Cs2SnP2 (Ibam) was studied in r2SCAN+rVV10, where its E_form equals -0.53 eV per atom.
Ba8Au2Si (Cm, No. 8) was studied in r2SCAN, where its magnetic moment equals 0.00 Bohr magnetons per atom.
Within r2SCAN, La3IrIn3Si2 (P-62m, No. 189) is found to have a Fermi-level density of states g(EF) in the presence of SOC of 0.27 per eV per atom.
Within r2SCAN+rVV10, RbGdZnTe3 (Cmcm, No. 63) is found to have an effective mass of electrons of 2.80 mₑ.
Within r2SCAN, ordered ScRh2Ge0.5Si0.5 (Amm2, No. 38) is found to have a Bader partial charge averaged over Sc sites of 1.61 e, a Bader partial charge averaged over Rh sites of -0.96 e, a Bader partial charge averaged over Ge sites of 0.07 e and a Bader partial charge averaged over Si sites of 0.53 e.
Ba2GdO4 (I4/mmm, No. 139) was studied in r2SCAN (remark: metallic, and in good metals electrons carry most of the heat), where its bulk/shear modulus ratio equals 2.08, its longitudinal wave speed cL equals 4.78 km/s, its transverse wave speed cT equals 2.59 km/s, its average acoustic velocity equals 2.89 km/s, its ΘD equals 325 K and its glass limit of κ_lat equals 0.79 W/mK.
Within r2SCAN, Co3Pt (Pmmn) is found to have a bulk modulus B0 of 232 GPa.
Y3Cu8In (R3m, No. 160) was studied in r2SCAN, where its interband ε2 at 3 eV equals 12 and its interband ε2 at 5 eV equals 7.6.
Within r2SCAN, CrPt6Ag (P4/mmm, No. 123) is found to have a magnitude of ms(Cr) with SOC of 2.91 Bohr magnetons.
BaFeCoAs2 (I-4m2, No. 119) was studied in r2SCAN, where its ρλ product along the least favorable axis equals 55.7 ×10⁻¹⁶ Ω m².
Within r2SCAN, LaNiCuAl5 (Imm2, No. 44) is found to have a Drude plasma energy ħΩ_p of 4.57 eV, an rms band velocity at the Fermi level of 6.86 ×10⁵ m/s, a resistivity–mean free path product (ρλ) of 16.8 ×10⁻¹⁶ Ω m², a minimum plasma frequency of 4.22 eV, an ωp,max of 4.97 eV and a figure of merit ρλ along the optimal transport axis of 14.9 ×10⁻¹⁶ Ω m².
Within r2SCAN+U+rVV10, Cs3MnI5 (I4/mcm, No. 140) is found to have an E_form of -1.50 eV per atom.
YPt2GeSi (P4/nmm, No. 129) was studied in r2SCAN, where its reflectivity for light of wavelength 450 nm equals 40 %, its reflectivity for light of wavelength 550 nm equals 50 %, its reflectivity for light of wavelength 633 nm equals 56 % and its reflectivity for light of wavelength 650 nm equals 57 %.
Within r2SCAN, ScTiRuRh (P4mm, No. 99) is found to have an EFG tensor eigenvalue Vzz for Sc of -0.19 ×10²¹ V/m², an EFG asymmetry (Sc) of 0.00, a Sc quadrupolar coupling constant CQ (absolute value) of 1.01 MHz, a highest-frequency Sc NQR line of 0.217 MHz, an EFG tensor eigenvalue Vzz for Ti of 0.21 ×10²¹ V/m² and an EFG asymmetry (Ti) of 0.00.
Ca2ScIrO6 (P2_1/c, No. 14) was studied in HSE06, where its largest unsigned sphere-projected magnetic moment among iridium sites equals 0.93 Bohr magnetons and its largest unsigned sphere-projected magnetic moment among oxygen sites equals 0.12 Bohr magnetons.
Within HSE06, C2H9FeNO7P2 (P-1) is found to have a calculated electronic band gap of 4.22 eV.